According to PBEsol on r²SCAN+rVV10 geometries, an isolated slab with 8 metal-atom layers built from bulk P21/c HfO2 in the (-101) orientation (adsorbate density 3 HCl/35 Å² on each face) (remark: not checked against measurements; some molecules are loosely bound and turn easily; sensitive to the arrangement of H) has an absolute value of the vacuum-level discontinuity across the film of 0.00 eV. According to PBEsol on r²SCAN+rVV10 geometries, an isolated slab with 6 metal-atom layers built from bulk P21/c ZrO2 in the (010) orientation (adsorbate density 1 HF/27 Å² on each face) (remark: not checked against measurements; sensitive to the arrangement of H) has an absolute value of the vacuum-level discontinuity across the film of 0.00 eV. According to r²SCAN on r²SCAN+rVV10 geometries, a free-standing (11-20) film of 10 cation layers cut from wurtzite (P63mc) AlN (with 1 NH3 taken up on each face per 27 Å² cell) (remark: not checked against measurements; sensitive to the arrangement of H) has an absolute value of the vacuum-level discontinuity across the film of 0.00 eV. At the PBEsol on r²SCAN+rVV10 geometries level, a free-standing (111) film of 5 cation layers cut from monoclinic (P21/c) Hf0.5Zr0.5O2 (Hf and Zr in alternate planes, with 1 HF taken up on each face per 49 Å² cell) (remark: not checked against measurements; sensitive to the arrangement of H) shows an absolute value of the vacuum-level discontinuity across the film of 0.02 eV. According to PBEsol on r²SCAN+rVV10 geometries, a free-standing brookite TiO2(001) slab with 6 cation layers (top and bottom surfaces each with 1 NH3 added per 50 Å², Miller indices of the 9.2 × 5.4 × 5.1 Å cell) (remark: not checked against measurements; sensitive to the arrangement of H) has an absolute value of the vacuum-level discontinuity across the film of 0.00 eV. According to LDA on r²SCAN+rVV10 geometries, a freestanding (100)-oriented rutile SnO2 (P42/mnm) film 6 cation layers thick (2 by 1 cell, each surface having taken up 2 HF for every 30 Å²) (remark: not checked against measurements; sensitive to the arrangement of H) has an absolute value of the vacuum-level discontinuity across the film of 0.00 eV. At the r²SCAN+rVV10 level, a free-standing (100) film of 6 cation layers cut from β (C2/m) Ga2O3 (indexed on a 12.2 × 3.0 × 5.8 Å cell, 2×1 cell, with 4 H2O taken up on each face per 35 Å² cell) (remark: not checked against measurements; some molecules are loosely bound and turn easily; sensitive to the arrangement of H) shows an absolute value of the vacuum-level discontinuity across the film of 0.01 eV and a ΔIP vs. bare film (bulk VBM reference, mean of both surfaces) of -0.61 eV. According to r²SCAN+rVV10, a free-standing (10-10) film of 6 cation layers cut from wurtzite (P63mc) ZnO (2×1 cell, with 2 H2O taken up on each face per 34 Å² cell) (remark: not checked against measurements; sensitive to the arrangement of H) has an absolute value of the vacuum-level discontinuity across the film of 0.00 eV and a ΔIP vs. bare film (bulk VBM reference, mean of both surfaces) of -0.49 eV. At the LDA on r²SCAN+rVV10 geometries level, a substrate-free alpha-Al2O3 film (R-3c corundum) with (11-20) orientation and 6 layers of cations (top and bottom surfaces each with 5 H2O added per 36 Å², Miller indices of the 4.8 × 4.8 × 13.0 Å cell) (remark: not checked against measurements; some molecules are loosely bound and turn easily; sensitive to the arrangement of H) shows an absolute value of the vacuum-level discontinuity across the film of 0.00 eV.